{"compound": "F-43m AlSb(110) on F-43m NbFeSb(110)", "method": "r2SCAN+rVV10 with HSE06 band edges", "valence-band offset (AlSb minus NbFeSb) [eV]": -0.351, "conduction-band offset (AlSb minus NbFeSb) [eV]": -0.0523}
{"compound": "Im-3m V(100) on Amm2 BaTiO3(100)", "method": "r2SCAN+rVV10", "shortest interfacial contact distance [Å]": 1.91, "interface dipole potential step ΔV [eV]": -0.347}
{"compound": "ruthenium aluminide (110) [Pm-3m] on a gadolinium orthogallate (100) [Pnma] substrate", "method": "r2SCAN+rVV10", "remark": "this method failed a lab check: work of separation", "ideal work of separation [J m-2]": 2.12}
{"compound": "silver(111) [Fm-3m] on a gadolinium tantalate (010) [P2/c] substrate", "method": "r2SCAN+rVV10", "shortest interfacial contact distance [Å]": 2.44, "interface dipole potential step ΔV [eV]": 0.436}
{"compound": "magnesium ditelluride (100) [Pa-3] on a GeAsSe(001) [Pnna] substrate", "method": "r2SCAN+rVV10", "ideal work of separation [J m-2]": 0.259, "shortest interfacial contact distance [Å]": 3.36, "interface dipole potential step ΔV [eV]": 0.0716}
{"compound": "Y2BiO2(103) [I4/mmm] on a tungsten carbide (10-10) [P-6m2] substrate", "method": "r2SCAN+rVV10", "ideal work of separation [J m-2]": 1.65, "shortest interfacial contact distance [Å]": 1.48, "work function difference (Y2BiO2 minus WC) [eV]": -1.65}
{"compound": "interface of In0.4375Al0.1875Ga0.375P with InAlP (75% In), pseudomorphic on GaAs(001)", "method": "HSE06 + spin-orbit coupling", "conduction-band offset (In0.75Al0.25P minus In0.4375Al0.1875Ga0.375P) [eV]": -0.109, "valence-band offset (In0.4375Al0.1875Ga0.375P minus In0.75Al0.25P) [eV]": -0.0662, "theoretical Eg(In0.4375Al0.1875Ga0.375P) [eV]": 2.18, "theoretical Eg(In0.75Al0.25P) [eV]": 2.00}
{"compound": "CoSn(10-10) [P6/mmm] on top of aluminum phosphide (110) [F-43m]", "method": "r2SCAN+rVV10 with HSE06 band edges", "remark": "this method failed a lab check: a barrier's change between two metals on one substrate", "electron Schottky barrier [eV]": 0.828, "hole Schottky barrier [eV]": 1.44}
{"compound": "tantalum diboride (0001) [P6/mmm] on a lead(II) oxide (100) [Pbcm] substrate", "method": "r2SCAN+rVV10", "shortest interfacial contact distance [Å]": 1.88, "interface dipole potential step ΔV [eV]": 1.76}
{"compound": "Li4Hg3Sb", "space_group": "I4/mmm", "method": "r2SCAN+rVV10", "interfacial adhesion work W_adh with Mg(0001) at the r²SCAN+rVV10 level [J m-2]": 0.99, "wetting ratio with the magnesium (0001) surface calculated using r2SCAN with the rVV10 van der Waals correction": 0.70}
{"compound": "I4/m Hf5Te4(100) on Fdd2 Au2O3(010)", "method": "r2SCAN+rVV10", "remark": "this method failed a lab check: work of separation", "ideal work of separation [J m-2]": 3.36}
{"compound": "CaIn2P2(0001) [P63/mmc]/barium stannate (100) [Pm-3m] heterointerface, fit 2", "method": "r2SCAN+rVV10 with HSE06 band edges", "valence-band offset (CaIn2P2 minus BaSnO3) [eV]": 2.83, "conduction-band offset (CaIn2P2 minus BaSnO3) [eV]": 1.39}